{"formula": "initially bare tetragonal SrTiO3(001), SrO-ended, after replacing 0.8 O per nm² by S", "case": "reaction O(surface) + 1/2 S2(g) → S(surface) + 1/2 O2(g), 1.21 nm² surface cell", "xc": "RPBE//r²SCAN+rVV10", "remark": "not checked against measurements", "mean ΔE_rxn from zero up to this coverage [eV]": 0.31}
{"formula": "third intermediate in the aqueous cleavage of the Si-Si bond of SiF2-Si on an edge of a ten-atom cage cut from silicon and capped with H, as on a (100) face (a cluster model of silicon) by acid hydrolysis with H3O⁺", "case": "3 further explicit waters, etchant at 1 mol/L, associative path; at this point: with the bond broken and a new group on the center", "xc": "ωB97M-V/SMD//B3LYP-D4", "IAO charge on the central Si atom [e]": 1.65, "q_IAO(leaving Si) [e]": -0.39, "WBI(Si–O, new bond)": 0.74}